Simulation summary

Compound; Space group; Case; Functional; Remark; Result
rutile TiO2; -; Pt incorporated on the Ti sublattice (Pt_{Ti}), charge -1, spin 1/2, about D2h symmetry, nucleus: Ti with 6 O at 1.91 to 2.01 Å, 2.95 Å from the atom with the most spin, mean of 2 alike; r²SCAN on HSE06 geometries; "hardly checked against measurements for such a metal; the orbital term is left out, and may be large; in a test radical the isotropic part was over 25% off the all-electron value"; axial component of the ⁴⁷Ti hyperfine tensor, (A∥ − a_iso)/2 -0.47 MHz
F outdiffusion at Rh(211) (stepped surface); -; 4 F* per cell, areal density 5.6 nm⁻², weakest-binding F emerging from its minimum-energy site ≤ 2.15 Å deep to its minimum-energy surface site, other F* staying adsorbed; RPBE on rescaled rev-vdW-DF2 geometries; "not checked against measurements; metastable, as a structure with a displaced host atom lies lower; the saddle leads to a state with a displaced host atom"; overall electronic energy barrier (w/o ZPVE) 0.00 eV
hexagonal GaN; -; Li incorporated on the Ga sublattice next to Sn incorporated on the Ga sublattice (Li_{Ga}–Sn_{Ga}), charge 0, spin 1/2, about C1 symmetry, nucleus: Ga with 4 N at 1.92 to 1.95 Å, 1.95 Å from the atom with the most spin; hybrid DFT (HSE06); the isotropic part lacks core polarization; "smallest-magnitude principal value of the ⁶⁹Ga hyperfine tensor -88.8 MHz; middle principal value of A(⁶⁹Ga) by magnitude -95.2 MHz; principal value of A(⁶⁹Ga) with the greatest magnitude -97.8 MHz"
the aqueous cleavage of the Si-N bond of SiF3-NHSiH3 (a cluster model of silicon nitride) by water; -; 1 further explicit water, in pure water, associative path; ωB97M-V/SMD//B3LYP-D4; "this method missed its lab check; no saddle was found, so a constrained structure stands in for it"; ΔG(TS3, Si–N cleavage) vs. separated reactants at 25 °C -6.4 kJ mol⁻¹
HfSe2 monolayer on a polar single-layer CuBiP2Se6 substrate; -; (√3×√3)R30° on (1×1), polar layer strained to fit, with HfSe2 on its Cu-bearing face and its dipole pointing toward that face; HSE06 on r²SCAN+rVV10 geometries; not checked against measurements; calculated band-gap energy 1.19 eV
the aqueous cleavage of the Ge-O bond of GeF3-OSi(OH)3 (a cluster model of a silicate of Ge) by HF; -; 3 further explicit waters, etchant at 1 mol/L, a second alternative to the lowest path found, associative path; ωB97M-V/C-PCM//B3LYP-D4; "this method missed its lab check; rough, as a constrained structure stands in for a saddle"; largest free energy barrier at 25 °C measured from the reactants or any preceding minimum 49.8 kJ mol⁻¹
bare β-Si3N4 (10-10) surface; -; Cl atom (bonded to Si, and to Si of the surface) of intact adsorbed SiMe3Cl, θ = 0.76 nm⁻²; HSE06 ΔSCF on r²SCAN+rVV10 geometries; "its lab check passed, but had no case like this; at best metastable, as a reacted form is lower"; E_B(Cl 2p3/2) (adsorbate-free surface E_vac = 0, calibrated to one experimental line) 206.96 eV
Mg- and Ta-codoped o-Hf0.5Zr0.5O2 (Pca2₁), Mg at 6.25% and Ta at 12.5% of the cation sublattice; -; no applied stress, Hf13Zr13Ta4Mg2O64 quasirandom supercell (one configuration), homogeneous reversal via polar-spacer layer interchange; HSE06 on r²SCAN+rVV10 geometries; another path to the same state is lower; calculated band-gap energy (at the transition state) 5.42 eV
dissociation of adsorbed CH3OH into adsorbed CH3 and OH on Ru(10-15) with 1.8 ethylcyclopentadienyl (EtCp) per nm² already adsorbed; -; 1.69 nm² of surface per periodic cell; rev-vdW-DF2; "this method missed its lab check on clean surfaces' barriers; the clean surface was searched harder than the layer; only an estimate, as no saddle converged; the clean surface's cell may differ in width"; TS energy shift, covered minus clean surface, gas-referenced -0.42 eV
OsSi; Pm-3m, No. 221; free-standing (111) slab, 0.76 nm thick,, 9 atomic planes, both outermost planes Si, [10-1] transport at 300 K; PBEsol on rescaled r²SCAN geometries; not checked against measurements; "Sharvin conductance per unit width with E_F shifted by -0.2 eV 7.88 G₀/nm; Sharvin conductance per unit width with E_F shifted by -0.1 eV 6.66 G₀/nm; Sharvin conductance per unit width with E_F shifted by +0.1 eV 5.53 G₀/nm; Sharvin conductance per unit width with E_F shifted by +0.2 eV 4.11 G₀/nm"
a shorted capacitor of wurtzite GaN (0001) between LaO-ended LaNiO3(001) electrodes; -; 8 cation planes thick, cubic perovskite LaNiO3 strained to fit the film, single domain; LDA on r²SCAN+rVV10 geometries; "the same calculation in HSE06 missed its lab check; an electrode reconstructed; an interface reacted; in GaN, electron barriers came out too high and hole barriers too low"; "electron barrier Φ_e at the interface with negative bound polarization charge 1.28 eV; n-type SBH (polarization into the interface) 0.37 eV; p-type SBH (polarization away from the interface) 0.70 eV; φ_Bp at the interface where P points from the film into the electrode 1.61 eV"
Zr_Si near the interface of amorphous SiO2 capped with orthorhombic Hf0.5Zr0.5O2(100); -; z = 5.9 Å into a-SiO2 (z = 0 at interface 1), bonding neighbors: 4 O; HISS; "one site in one model; shallow levels aren't counted"; stable charge across the gap of orthorhombic Hf0.5Zr0.5O2 0.00 e
Al-doped GaP (F-43m, 7.7×10²⁰ cm⁻³, 3.12% of Ga sites substituted); -; periodic neutral impurities, r2SCAN lattice of the undoped host; DFT (r2SCAN); not checked against measurements; "mean normal strain (ε_xx + ε_yy + ε_zz)/3 on freeing the cell 0.014 %; linear lattice strain per unit dopant concentration 0.19 Å³; calculated strain-only band gap change ΔE_g on doping 0.001 eV"
amorphous In2O3; -; "O atom (bonded to 4 In; 3.64 Å from the defect) at an O vacancy (charge 0; the missing O was bonded to 4 In; nearest metals In at 1.9 Å, In at 2.1 Å, In at 2.3 Å, In at 2.8 Å and In at 3.9 Å)"; DFT (r2SCAN); "not checked against measurements; a learned potential made the glass; the structure isn't a minimum in HSE06; it may ionize in a larger cell; with the core hole its sign may differ"; "O 1s XPS binding energy shift (initial-state approximation) referenced to the mean of all O sites in the defect-free film -0.38 eV; O 1s BE shift (initial state only, same atom, defective minus pristine) -0.22 eV"
the aqueous cleavage of the Ga-O bond of Ga(OH)2(H2O)-OSi(OH)3 (a cluster model of a silicate of Ga) by H2O2 (keeping its O-O bond); -; 3 further explicit waters, etchant at 1 mol/L, a path on which the metal first binds the new group; LC-ωPBE-D3(BJ)/SMD//B3LYP-D4; "this method missed its lab check; includes the metal's uptake of water; the metal may hold too few waters; forms with a further bridge, which can be much lower, were left out"; "ΔG of INT3 vs. separated reactants (bond intact, new ligand other than H2O on the metal, 25 °C) 26.7 kJ mol⁻¹; ΔG‡ of TS4 (Ga–O bond scission) measured from the separated reactants at 25 °C 45.7 kJ mol⁻¹; ΔG(separated reactants → product complex) at 25 °C 16.2 kJ mol⁻¹"
bare GaAs(110); -; "surface Ga atom (bonded to 3 As, and to N of the adsorbate; 0.2 Å below the adsorbate-free surface's top heavy atom) beside intact adsorbed SiMe3(NHSiMe3), coverage 0.74 per nm²"; PBEsol ΔSCF on r²SCAN+rVV10 geometries; "its lab check passed, but had no case like this; its calibration, in a metal, may not carry over"; E_B(Ga 2p3/2) (adsorbate-free surface E_vac = 0, calibrated to one experimental line) 1121.82 eV
amorphous indium-gallium oxide (1:2 In:Ga); -; O atom (of those within 4 Å) whose 1s level changes most at an O vacancy (charge +2); r²SCAN with half a core hole; "such values missed their lab check; a learned potential made the glass; some sites include a lasting rearrangement of the glass"; "O K-edge XAS centroid (528–548 eV, 1 eV broadening, calibrated to the measured ZnO peak, averaged over the 8 O sites bonded to 3 Ga) 539.32 eV; O K-edge XAS centroid (528–548 eV, 1 eV broadening, calibrated to the measured ZnO peak), averaged over the 5 sites bonded to 2 In and 1 Ga 538.66 eV; O K-edge XAS centroid (528–548 eV, 1 eV broadening, calibrated to the measured ZnO peak), averaged over the 6 sites bonded to 2 In and 2 Ga 538.95 eV; O K-edge XAS centroid (528–548 eV, 1 eV broadening, calibrated to the measured ZnO peak), averaged over the 16 sites bonded to 1 In and 2 Ga 538.92 eV; mean change in the oxygen K-edge X-ray absorption onset energy of the same atom on introducing the defect (37 sites) -0.03 eV; defect-induced shift of the O K-edge XAS onset for the same atom (lowest of 37 sites) -1.49 eV"
amorphous In-Ga-Zn oxide (In:Ga:Zn = 1:4:1); -; "O atom (bonded to 2 In and 1 Ga; 3.91 Å from the defect) at interstitial H (charge -1; as H on metal; nearest metals Zn at 1.8 Å, In at 1.9 Å, Ga at 2.9 Å, Zn at 2.9 Å and In at 3.1 Å)"; LAK on r²SCAN geometries; "such values missed their lab check; a learned potential made the glass; usually not the lowest form at this charge"; ¹⁷O quadrupole coupling C_Q (eQV_zz/h) 4.89 MHz
metathesis reaction B(CH3)3 + SiCl(CH3)3 → BCl(CH3)2 + Si(CH3)4 in the gas phase; -; -; ωB97M-V//ωB97X-D3(BJ); not checked against measurements; "enthalpy of reaction at 298 K 17.0 kJ mol⁻¹; Gibbs free energy of the products relative to the reactants at 100 °C and 1 bar 18.7 kJ mol⁻¹; Gibbs free energy of the products relative to the reactants at 200 °C and 1 bar 18.7 kJ mol⁻¹; Gibbs free energy of the products relative to the reactants at 300 °C and 1 bar 18.6 kJ mol⁻¹; Gibbs free energy of the products relative to the reactants at 400 °C and 1 bar 18.5 kJ mol⁻¹"
the gas-phase protolysis MoO(OH)3Cl + H2O → MoO(OH)4 + HCl; -; -; ωB97X-D3(BJ); -; "newly formed Mo–O bond distance in product 1 1.87 Å; first-product Mayer bond order for the newly created Mo–O bond 1.03; Hirshfeld charge q(Mo) in the first product 1.03 e; new H–Cl bond length in the second product 1.28 Å; Mayer bond order (MBO) of the newly formed H–Cl bond in the second product 0.99"
the reaction Si2H6* → SiH3SiH2* + H* on Si-terminated C54-TiSi2(111) precovered with 5.9 I per nm²; -; 1.36 nm² cell; harmonic transition-state theory on optB88-vdW//rev-vdW-DF2; "the same calculation in rev-vdW-DF2 missed its lab check on clean surfaces' barriers; the layer has a lower arrangement that the search missed; the surface itself rearranges; the layer rearranges into a higher form than its reference, and a lower one may exist"; "log10(k_1/s⁻¹), forward step, T = 200 °C 4.0; log10(k_1/s⁻¹), forward step, T = 300 °C 5.2; log10(k_1/s⁻¹), forward step, T = 400 °C 6.1"
the reaction Al(CH2CHCH2)(CH3)2* → Al(CH2CHCH2)(CH3)* + CH3* on Al-terminated Ni2Al3(10-11); -; -; rev-vdW-DF2; -; "TS Al···C distance (bond cleavage) 2.55 Å; TS imaginary mode frequency with a frozen slab (absolute value) 87 cm-1; net Bader charge of the adsorbate at the transition state -2.24 e; ΔE_ZPE‡ for the forward reaction -0.02 eV"
monoclinic HfO2; P21/c, No. 14; Ti incorporated on the Hf sublattice next to Zr incorporated on the Hf sublattice (Ti_{Hf}–Zr_{Hf}), charge +1, spin 1/2, about C1 symmetry, nucleus: Zr with 7 O at 2.03 to 2.24 Å, part of the defect, 2.24 Å from the atom with the most spin; DD-PBE0 on HSE06 geometries; -; Voronoi spin population of the atom -0.011 electrons
N2/InP(110) adsorption system with a bare substrate; -; molecular adsorption, coverage 0.68 nm⁻²; RPBE-D3//r²SCAN+rVV10; the same calculation in r2SCAN+rVV10 missed its lab check; electronic adsorption energy ΔE_ads, exothermic negative -0.12 eV
In at the Σ5 (001) twist grain boundary in bcc Mo; -; one solute atom per 0.99 nm²; DFT (r2SCAN); not checked against measurements; ΔE_seg,FS from substitutional bulk Mo, solute in as-cleaved position, negative if bound -2.18 eV
bare Co(0001); -; "reaction NMe2* → MeN=CH2* + H* (ligand's decomposition on a metal; following HNMe2 → NMe2* + H), 0.84 nm² cell"; RPBE//r²SCAN+rVV10; not checked against measurements; "ΔE_rxn 0.20 eV; ΔE to the best-site product found -0.01 eV"
the gas-phase dissociative ionization e⁻ + IrF(CO)3 → IrF(CO)2⁺ + CO + 2 e⁻; -; -; CCSD(T)//ωB97X-D3(BJ); not checked against measurements; thermodynamic threshold (T = 0 K) 11.05 eV
amorphous multicomponent oxide with In, Ga and Zn cations in a mole ratio of 10:1:1; -; O atom (bonded to 3 In and 1 Zn at 2.01 to 2.34 Å), sample 5, generated by quenching, no defect introduced; DFT (r2SCAN); "such values missed their lab check; a learned potential made the glass"; "¹⁷O quadrupole coupling C_Q (eQV_zz/h) 2.63 MHz; quadrupole asymmetry parameter η 0.49"
hcp Ru(0001) (bottom) / OsAl(110) in the CsCl structure (top); -; listed bottom to top, 10:5 surface-cell match, strain ≤ 2.4%, close-packed rows parallel; r²SCAN + Landauer transport; "this method missed its lab check on sharp joins of pure metals; an idealized interface"; "area-normalized resistance 1.05 fΩ m²; mean reflection coefficient for electrons arriving from the bottom Ru layer 65.2 %; average electron reflection probability on incidence from the upper OsAl 57.3 %; Landauer conductance divided by cross-sectional area 0.5829 ×10¹⁵ S/m²"
a-SiO2 slab carrying 1.4 free OH per nm² of surface; -; "etch step (*O)SiF3 + H2O(g) → *OH + SiF3(OH)(g) (H2O breaking the last Si-O back bond; once the site has reacted with 2 HF), at the silicon atom originally bound to fluorine at 1.56, 1.57 and 1.58 Å and to oxygen at 1.59 Å, with the 1.59 Å bond being cleaved, 1.45 nm² slab model"; rev-vdW-DF2//r²SCAN+rVV10; "r2SCAN+rVV10 missed its lab check on barriers; a higher saddle may lie on the way; one patch of a glass that a learned potential made; one site of one small amorphous model; the surface is metastable, as it has a lower form"; "activation energy from the adsorbed state 0.93 eV; saddle-point energy relative to the separated-reactant asymptote 0.39 eV; reverse barrier height measured from the adsorbed product state 0.90 eV"
single Ga adatom on uncoated RuAl(110); -; -; rev-vdW-DF2; the same calculation in r2SCAN+rVV10 missed its lab check on barriers; "activation energy for adatom hopping along the easiest direction 0.510 eV; E_d (hopping, second easiest direction) 0.828 eV"
(01-12) InF3 surface; -; ligand transfer F* + BBr3 → Br* + BFBr2, which hands Br to a top In atom (originally bonded to 6 F), simulation cell with a 1.17 nm² cross-section parallel to the surface; ωB97M-V//r²SCAN+rVV10; not checked against measurements; "E_ads of the reactant prior to reaction (more negative = stronger binding) -1.55 eV; reaction energy from the separated reactants to the separated products -1.21 eV; final-state energy before desorption, relative to the separated reactants -1.31 eV"